trigonal V₂Te₃I₄ (space group #164); r2SCAN+D4; density: 5.41 g/cm³; energy above competing phases: 40 meV/atom
tetragonal Mn₃Co₄Ge (space group #139); r2SCAN meta-GGA; density: 8.55 g/cm³; energy above competing phases: 37 meV/atom; cohesive energy: 4.25 eV/atom; states at Fermi level: 0.63 per eV per atom
rhombohedral Pt₃Se₄ (space group #166); vdW-DF-cx; density: 10.90 g/cm³; energy above competing phases: 11 meV/atom; states at Fermi level: 0.33 per eV per atom
3R-MoS2 (space group R3m); vdW-DF-cx; density: 5.06 g/cm³; energy above competing phases: -295 meV/atom [measured: density 5.0098 g/cm³ (3R, single crystal)]
HgGa2S2 (space group P-6m2); r2SCAN meta-GGA; density: 5.42 g/cm³; energy above competing phases: 25 meV/atom; cohesive energy: 2.99 eV/atom
triclinic Ba₃Al₄O₉ (space group #2); r2SCAN meta-GGA; density: 4.34 g/cm³; energy above competing phases: -6 meV/atom; cohesive energy: 6.15 eV/atom
monoclinic Bi₇Te (space group #12); r2SCAN+rVV10; density: 9.36 g/cm³; energy above competing phases: 30 meV/atom; cohesive energy: 2.55 eV/atom; states at Fermi level: 0.141 per eV per atom
rhombohedral AlTe (space group #160); r2SCAN+rVV10; density: 4.10 g/cm³; cohesive energy: 3.56 eV/atom
hexagonal Hf₄TiSnC₄ (space group #186); r2SCAN meta-GGA; density: 11.02 g/cm³; energy above competing phases: 9 meV/atom; cohesive energy: 7.37 eV/atom; states at Fermi level: 0.34 per eV per atom
cubic BN (space group #223); r2SCAN meta-GGA; density: 1.36 g/cm³; energy above competing phases: 1497 meV/atom; cohesive energy: 5.37 eV/atom [measured: BN (phase not stated): density 2.25 g/cm³ (300 K), cohesive energy 314.6 kcal/mol, or 6.821 eV per atom]
triclinic CuHfZr₃Ta₃O₁₆ (space group #1); r2SCAN meta-GGA; density: 8.41 g/cm³; cohesive energy: 7.21 eV/atom
orthorhombic GeSi₅ (space group #51); r2SCAN+rVV10; density: 2.88 g/cm³; energy above competing phases: 5 meV/atom; cohesive energy: 4.69 eV/atom
rhombohedral ZnCoS₂ (space group #160); r2SCAN+rVV10; density: 4.20 g/cm³; energy above competing phases: 22 meV/atom; cohesive energy: 3.92 eV/atom
monoclinic Ca₂Al₃C₄ (space group #12); r2SCAN meta-GGA; density: 2.90 g/cm³; energy above competing phases: 44 meV/atom; cohesive energy: 5.34 eV/atom
monoclinic Pb₂MgMn₂Se₃Br₄ (space group #12); r2SCAN+U+rVV10; density: 5.89 g/cm³; energy above competing phases: 33 meV/atom
tetragonal CaY₂Te₈Se₂ (space group #115); vdW-DF3-opt2; density: 6.01 g/cm³; energy above competing phases: 83 meV/atom; states at Fermi level: 0.26 per eV per atom
hexagonal Zr₄InC₃ (space group #194); DFT (PBEsol); density: 6.98 g/cm³; energy above competing phases: 2 meV/atom; states at Fermi level: 0.24 per eV per atom
rhombohedral Sb₆Te₁₃ (space group #166); rev-vdW-DF2; density: 6.50 g/cm³; energy above competing phases: 40 meV/atom; states at Fermi level: 0.70 per eV per atom
Na3VMn6Ga2As8 (space group P-3m1); r2SCAN meta-GGA; density: 4.81 g/cm³; energy above competing phases: 104 meV/atom; cohesive energy: 3.26 eV/atom; states at Fermi level: 0.18 per eV per atom
tetragonal Li₃Mg₂Si₅ (space group #123); r2SCAN meta-GGA; density: 2.29 g/cm³; energy above competing phases: 188 meV/atom; cohesive energy: 3.15 eV/atom; states at Fermi level: 0.24 per eV per atom
orthorhombic Ca₆FeN₅ (space group #57); r2SCAN meta-GGA; density: 2.99 g/cm³; energy above competing phases: -14 meV/atom; cohesive energy: 4.38 eV/atom
TaC (space group P63/mmc); r2SCAN+rVV10; density: 14.18 g/cm³; energy above competing phases: 53 meV/atom; cohesive energy: 8.69 eV/atom; states at Fermi level: 0.20 per eV per atom [measured: TaC (Fm-3m): density 14.4 g/cm³ (X-ray); TaC (NaCl-type, Fm-3m): cohesive energy 8.485 eV per atom]
trigonal CsFe₃Te₃ (space group #147); r2SCAN meta-GGA; density: 5.59 g/cm³; energy above competing phases: 81 meV/atom; cohesive energy: 3.45 eV/atom
tetragonal Li₃MgHf₈Zr₄N₁₆ (space group #123); r2SCAN meta-GGA; density: 9.48 g/cm³; energy above competing phases: 28 meV/atom; cohesive energy: 6.69 eV/atom; states at Fermi level: 0.16 per eV per atom
monoclinic Cr₁₆O₂₃ (space group #3); r2SCAN+U; density: 5.15 g/cm³; energy above competing phases: 44 meV/atom
BiCuSn2Se4 (space group R3m); r2SCAN meta-GGA; density: 6.60 g/cm³; energy above competing phases: 56 meV/atom; cohesive energy: 3.20 eV/atom
monoclinic CsIn(TeO₃)BrCl (space group #14); r2SCAN meta-GGA; density: 4.54 g/cm³; energy above competing phases: 30 meV/atom; cohesive energy: 3.61 eV/atom
tetragonal LiNbN₂ (space group #141); r2SCAN meta-GGA; density: 5.28 g/cm³; cohesive energy: 5.52 eV/atom; states at Fermi level: 0.016 per eV per atom
orthorhombic ordered Ti₂NbGa₀.₅Al₀.₅H (space group #38); DFT (PBEsol); density: 5.93 g/cm³; energy above competing phases: 45 meV/atom; states at Fermi level: 0.63 per eV per atom
cubic Y₂RhAg (space group #225); DFT (PBEsol); density: 7.67 g/cm³; states at Fermi level: 0.63 per eV per atom
trigonal Tl₂V₃O₇ (space group #159); r2SCAN+U; density: 5.75 g/cm³; energy above competing phases: 28 meV/atom
rhombohedral ordered Sn₀.₃₇₅Ge₀.₅Si₀.₁₂₅ (space group #160); r2SCAN+rVV10; density: 5.28 g/cm³; energy above competing phases: 69 meV/atom; cohesive energy: 3.86 eV/atom; states at Fermi level: 0.02 per eV per atom